{"formula": "M-type gadolinium tantalate", "sg": "#15", "case": "Sc_Gd center, 1 out of 4", "xc": "PBEsol+SOC", "remark": "doubtful", "M_tot per cell [μ_B]": 20.86, "maximum site-projected spin moment [μ_B]": 6.740, "magnitude of the largest atomic orbital magnetic moment [μ_B]": 0.015}
{"formula": "ilmenite cadmium metastannate", "sg": "#148", "case": "Au_Sn center, 1 out of 8", "xc": "r²SCAN", "M_tot per cell [μ_B]": 1, "maximum site-projected spin moment [μ_B]": 0.356}
{"formula": "Al4Cu5Ni", "sg": "#156", "case": "Sn_Al center (site 1 of 4), x_Sn = 25%", "xc": "LDA", "remark": "doubtful", "M_tot per cell [μ_B]": 0.006, "maximum site-projected spin moment [μ_B]": 0.006}
{"formula": "silver tricyanomethanide", "sg": "#8", "case": "Mg_Ag center, 1 out of 4", "xc": "LDA", "remark": "doubtful", "M_tot per cell [μ_B]": 0.330, "maximum site-projected spin moment [μ_B]": 0.063}
{"formula": "Cl6CsV", "sg": "#216", "case": "Ge_V center, 1 out of 4", "xc": "GGA-PBEsol", "remark": "doubtful", "M_tot per cell [μ_B]": 0.499, "maximum site-projected spin moment [μ_B]": 0.049}
{"formula": "Mg2InCr3S8", "sg": "R-3m", "case": "Ag substituting for Mg, 1 in 4", "xc": "GGA-PBEsol", "remark": "not the ground state", "M_tot per cell [μ_B]": 17, "maximum site-projected spin moment [μ_B]": 2.746}
{"formula": "AlH6LiRb2", "sg": "#164", "case": "neutral Vac_Li center, 60 atoms per supercell", "xc": "r2SCAN+D3(BJ)-ATM", "M_tot per cell [μ_B]": 1, "maximum site-projected spin moment [μ_B]": 0.061}
{"formula": "ilmenite-type zinc metatitanate", "sg": "#148", "case": "Ir_Zn center, 1 out of 14", "xc": "AK13", "M_tot per cell [μ_B]": 0.999, "maximum site-projected spin moment [μ_B]": 0.177}
{"formula": "TiS3", "sg": "P21/m", "case": "Re substituting for Ti, 1 in 8", "xc": "r2SCAN+D3(BJ)", "remark": "doubtful", "M_tot per cell [μ_B]": 1}
{"formula": "elpasolite AlF6NaRb2", "case": "Pb_Al center, 1 out of 4", "xc": "GGA-PBEsol", "M_tot per cell [μ_B]": 1, "maximum site-projected spin moment [μ_B]": 0.298}
{"formula": "Al5Co2Cu5", "sg": "#156", "case": "Pt_Co center (next to 6 Al and 6 Co), x_Pt = 25%", "xc": "r²SCAN", "remark": "doubtful: two programs disagree under PBEsol", "M_tot per cell [μ_B]": 3.515, "maximum site-projected spin moment [μ_B]": 1.461}
{"formula": "beta-zinc molybdate", "case": "Si_Zn center, 1 out of 4", "xc": "BEEF-vdW", "remark": "doubtful: the run may have ended in a false, metastable or unconverged electronic or spin state", "M_tot per cell [μ_B]": 0.000}
{"formula": "AlCsTe2", "sg": "#140", "case": "Ge_Al center, 1 out of 8", "xc": "WC", "M_tot per cell [μ_B]": 0.930, "maximum site-projected spin moment [μ_B]": 0.186}
{"formula": "ε-FeSi", "sg": "P213", "case": "Mo substituting for Si, 1 in 16", "xc": "PBEsol+SOC", "remark": "doubtful: the moment doesn't fit the electron count, so bands are partly filled on this k-mesh", "M_tot per cell [μ_B]": 5.648, "maximum site-projected spin moment [μ_B]": 1.269, "magnitude of the largest atomic orbital magnetic moment [μ_B]": 0.047}
{"formula": "Hf2O6PbSr", "sg": "#38", "case": "N_O center (site 4 of 4), 1 out of 18", "xc": "r²SCAN", "M_tot per cell [μ_B]": 1, "maximum site-projected spin moment [μ_B]": 0.674}
{"formula": "Al3Ga2InP6", "sg": "#115", "case": "neutral Ga_i center, 24 atoms per supercell", "xc": "r²SCAN", "remark": "doubtful", "M_tot per cell [μ_B]": 0.250, "maximum site-projected spin moment [μ_B]": 0.032}